Simulation summary

wurtzite CoO(0001) with 5.7 bridging OH per nm² (a model of cobalt's native oxide), carrying the product of O-H* + Mo(NMe2)4 → O-Mo(NMe2)3* + HNMe2, reaction Mo(NMe2)3* + H2 → MoH(NMe2)2* + HNMe2, supercell area of 1.40 nm² by r2SCAN+rVV10 (remark: the precursor's own reaction is doubtful; the reference surface relaxed to a lower form) -> lower bound on the transition state's imaginary frequency 695 cm-1, zero-point correction to the transition-state energy (relative to the separated reactants) 0.09 eV
clean W(110), Mo(CO)6 adsorbed on a full inhibitor layer of benzenethiol (bound by PhSH → C6H5S* + ½ H2; 2.0 per nm²), less one molecule per cell,, supercell area of 1.48 nm² by optB88-vdW//r2SCAN+rVV10 (remark: not checked against measurements; the adsorbed molecule has taken so much charge that it has all but reacted) -> molecular adsorption energy (negative if bound) -4.57 eV
clean Cu(111), reaction [C4H7O2]* + Hf(NMe2)4 → NMe2* + [C4H7O2]Hf(NMe2)3* (Hf(NMe2)4 = tetrakis(dimethylamido)hafnium) at a full inhibitor layer of butanoic acid (bound by nPrCOOH → C4H7O2* + ½ H2; 6.1 per nm²), at a gas pressure of 10 Pa, in a 1.48 nm² simulation cell by transition-state theory on rev-vdW-DF2//r2SCAN+rVV10 (remark: not checked against measurements; a surface atom is drawn up, over an unknown barrier; from a constrained structure, not a true saddle; the final products' energy is unknown; with estimated vibrations) -> log10 of the net rate per site in s⁻¹, ignoring competing reactions (150 °C) -45.5, log10 of the net rate per site in s⁻¹, ignoring competing reactions (250 °C) -37.8, log10 of the net rate per site in s⁻¹, ignoring competing reactions (350 °C) -32.6
(2×2) oxygen-covered Ru(0001) surface (¼ ML in threefold hcp sites), reaction HfCl4 → HfCl3* + Cl* at a full inhibitor layer of aniline (bound by aniline → C6H6N* + ½ H2; 4.0 per nm²), at a gas pressure of 10 Pa, in a 1.76 nm² simulation cell by transition-state theory on rev-vdW-DF2//r2SCAN+rVV10 (remark: not checked against measurements; an inhibitor lifts off the surface, over an unknown barrier; from a constrained structure, not a true saddle; includes a rearrangement of the surface; other bonds change too; the inhibitors move aside, over an unknown barrier; the product can fall back, so it assumes a further step that takes 1 s; the top may be a constrained point on the way into the layer; with estimated vibrations) -> log10 of the net rate per site in s⁻¹, ignoring competing reactions (150 °C) -8.8, log10 of the net rate per site in s⁻¹, ignoring competing reactions (250 °C) -8.5, log10 of the net rate per site in s⁻¹, ignoring competing reactions (350 °C) -9.2
Ge(100) (2×1) reconstructed surface with every dimer atom capped by one H, reaction Si2H6 → SiH3* + SiH3*, at a gas pressure of 10 Pa, in a 1.28 nm² simulation cell by transition-state theory on HSE06-D3(BJ)//r2SCAN+rVV10 (remark: r2SCAN+rVV10 missed its lab check on sticking probabilities; a lower path may exist; the product can fall back, so it assumes a further step that takes 1 s; with estimated vibrations) -> log10 of the net rate per site in s⁻¹, ignoring competing reactions (150 °C) -23.5, log10 of the net rate per site in s⁻¹, ignoring competing reactions (250 °C) -20.1, log10 of the net rate per site in s⁻¹, ignoring competing reactions (350 °C) -18.6, log10 of the net rate per site in s⁻¹, ignoring competing reactions (450 °C) -17.6
a-HfO$_{2}$ with a surface OH coverage of 6.7 per nm², reaction O-H* + HfCl4 → O-HfCl3* + HCl at a full inhibitor layer of 1,2-ethanedithiol (bound by ethanedithiol + OH* → C2H5S2* + H2O; 3.3 per nm²), supercell area of 1.19 nm² by r2SCAN+rVV10 (remark: not checked against measurements; one patch of a glass that a learned potential made) -> reaction energy (from the separated reactants to the adsorbed products) -1.07 eV
monoclinic ZrO$_{2}$(-111), hydroxylated (4.5 bridging OH per nm²), reaction Si(nPr)(OMe)3 → Si(nPr)(OMe)2* + OMe* (with one of the surface's OH pulled off it and onto the Si; Si(nPr)(OMe)3 = trimethoxy(propyl)silane), at a gas pressure of 10 Pa, in a 1.33 nm² simulation cell by transition-state theory on HSE06-D3(BJ)//r2SCAN+rVV10 (remark: r2SCAN+rVV10 missed its lab check on sticking probabilities; a higher saddle may lie on the way; includes a rearrangement of the surface; with estimated vibrations) -> log10 of the rate constant of the reaction from the adsorbed state in s⁻¹ (250 °C) 5.1
bare TiN(100), reaction ZrCp(NMe2)3 → Zr(NMe2)3* + C5H5* (ZrCp(NMe2)3 = (cyclopentadienyl)tris(dimethylamido)zirconium), 1.16 nm² cell by optB88-vdW//r2SCAN+rVV10 (remark: not checked against measurements) -> reaction energy (from the separated reactants to the adsorbed products) -2.10 eV
native oxide of tungsten, modeled as amorphous WO$_{3}$ with 4.1 OH per nm², reaction O-H* + MoCl5 → O-MoCl4* + HCl at a full inhibitor layer of acetic acid (bound by AcOH + OH* → C2H3O2* + H2O; 3.4 per nm²), less one molecule per cell,, at a gas pressure of 10 Pa, in a 1.46 nm² simulation cell by transition-state theory on optB88-vdW//r2SCAN+rVV10 (remark: not checked against measurements; a product has no bond to the surface, and might desorb; an unconfirmed saddle; may be too low, as electrons probably enter the slab's coarsely sampled conduction band; one patch of a glass that a learned potential made; with estimated vibrations) -> log10 of the net rate per site in s⁻¹, ignoring competing reactions (250 °C) -2.8, log10 of the net rate per site in s⁻¹, ignoring competing reactions (400 °C) -2.3, log10 of the net rate per site in s⁻¹, ignoring competing reactions (550 °C) -1.9
clean Mo(110), reaction Si(OH)(OtBu)3 → Si(OH)(OtBu)2* + OtBu* (Si(OH)(OtBu)3 = tris(tert-butoxy)(hydroxy)silane) at a full inhibitor layer of (dimethylamino)trimethylsilane (bound by SiMe3(NMe2) → SiC5H14N* + ½ H2; 2.0 per nm²), supercell area of 1.54 nm² by optB88-vdW//r2SCAN+rVV10 (remark: not checked against measurements; a product has no bond to the surface, and might desorb; other bonds change too; the inhibitors move aside, over an unknown barrier) -> reaction energy (from the separated reactants to the adsorbed products) 1.75 eV
OH-terminated a-MoO$_{3}$ (4.1 OH/nm²) as a model for molybdenum native oxide, dicarbonyl(methylcyclopentadienyl)(nitrosyl)molybdenum adsorbed, at a gas pressure of 10 Pa, in a 1.46 nm² simulation cell by transition-state theory on HSE06-D3(BJ)//r2SCAN+rVV10 (remark: not checked against measurements; one patch of a glass that a learned potential made) -> log10 of the equilibrium fractional coverage by the intact molecule, ignoring reactions (250 °C) -5.1
methylated amorphous SiO$_{2}$ as a model for SiOCH, with 2.8 Si–CH$_{3}$ nm⁻² and 1.4 OH nm⁻², reaction [C2H3O2]* + Ru(PhEt)(Et-chd) → [C2H3O2]Ru(PhEt)* + Et-chd (Ru(PhEt)(Et-chd) = (1-ethyl-1,4-cyclohexadiene)(ethylbenzene)ruthenium) at a full inhibitor layer of acetic acid (bound by AcOH + OH* → C2H3O2* + H2O; 0.7 per nm²), at a gas pressure of 10 Pa, in a 1.45 nm² simulation cell by transition-state theory on r2SCAN+rVV10 (remark: not checked against measurements; no saddle was found; one patch of a glass that a learned potential made; the products lie above the transition state; the slab may have a lower form; with estimated vibrations) -> log10 of the reaction probability per collision (250 °C) -25.4
Si(100) (2×1) reconstructed surface with every dimer atom capped by one H, reaction Hf(OiPr)4 → HfC12H28O4(H)* (in which the surface's Si-H bond parts, with what it took from the surface in brackets; Hf(OiPr)4 = tetraisopropoxohafnium), at a gas pressure of 10 Pa, in a 2.36 nm² simulation cell by transition-state theory on r2SCAN+rVV10 (remark: this method missed its lab check on sticking probabilities; with estimated vibrations) -> log10 of the prefactor of the reaction from the adsorbed state in s⁻¹ (250 °C) 11.9, log10 of the rate constant of the reaction from the adsorbed state in s⁻¹ (250 °C) 3.0
a-Al$_{2}$O$_{3}$ with a surface OH coverage of 7.2 per nm², reaction O-H* + MoO2Cl2 → O-MoO2Cl* + HCl at a full inhibitor layer of (dimethylamino)dimethyl(octyl)silane (bound by SiMe2(nOct)(NMe2) + H* → SiC10H23* + C2H7N; 2.7 per nm²), supercell area of 1.11 nm² by rev-vdW-DF2//r2SCAN+rVV10 (remark: not checked against measurements; an unconfirmed saddle; one patch of a glass that a learned potential made; the slab has a lower form) -> transition-state energy (relative to the separated reactants) 0.95 eV, activation barrier (from the adsorbed state) 1.53 eV
hydroxylated wurtzite ZnO(0001), with 5.6 bridging OH per nm², reaction MoCl5 → MoCl3* + Cl* + Cl* (in which further bonds part too), 1.08 nm² cell, gas at 10 Pa by transition-state theory on HSE06-D3(BJ)//r2SCAN+rVV10 (remark: r2SCAN+rVV10 missed its lab check on sticking probabilities; a lower path may exist; includes a rearrangement of the surface; other bonds change too; the polar slab has an unscreened field) -> log10 of the net rate per site in s⁻¹, ignoring competing reactions (150 °C) 4.2, log10 of the net rate per site in s⁻¹, ignoring competing reactions (250 °C) 4.1, log10 of the net rate per site in s⁻¹, ignoring competing reactions (350 °C) 4.1, log10 of the net rate per site in s⁻¹, ignoring competing reactions (450 °C) 4.1
Cu2O(100) with 5.6 bridging OH per nm² (a model of copper's native oxide), carrying the product of O-H* + Ru(EtCp)(NC4H4) → O-Ru(EtCp)* + pyrrole, reaction Ru(EtCp)* + H2 → RuH* + EtCpH, 1.43 nm² cell by optB88-vdW//r2SCAN+rVV10 (remark: not checked against measurements; a spin crossing wasn't calculated; the precursor's own reaction is doubtful) -> activation barrier (from the adsorbed state) 1.11 eV, transition-state energy (relative to the separated reactants) 0.98 eV, largest barrier from a minimum on the path itself 1.01 eV